r²SCAN gives MgLaAgSn2 (I-4m2) a volumetric mass density of 6.615 g/cm³, an average nearest-neighbor distance of 2.959 Å, a unit-cell parameter a of 4.541 Å, a length of lattice vector c of 12.38 Å and a mean bond length between the Sn site and its 5 nearest neighbours of 2.826 Å. HSE predicts that barium zinc tungstate (R-3m, #166) has a volumetric mass density of 7.373 g/cm³, an average nearest-neighbor distance of 2.107 Å, a unit-cell parameter a of 5.820 Å, a length of lattice vector c of 28.56 Å and a mean bond length between the W site and its 6 nearest neighbours of 1.919 Å. r²SCAN predicts that Ti10Si6C (P-31m, #162) has a volumetric mass density of 4.443 g/cm³, an average nearest-neighbor distance of 2.416 Å, a unit-cell parameter a of 7.441 Å, a length of lattice vector c of 5.137 Å and an average first-shell bond length around the Ti site of 2.532 Å. r²SCAN predicts that SrHg4Ge3 (P4/mmm) has a volumetric mass density of 9.403 g/cm³, an average nearest-neighbor distance of 2.805 Å, a unit-cell parameter a of 4.917 Å, a length of lattice vector c of 8.092 Å and a mean bond length between the Hg site and its 5 nearest neighbours of 2.875 Å.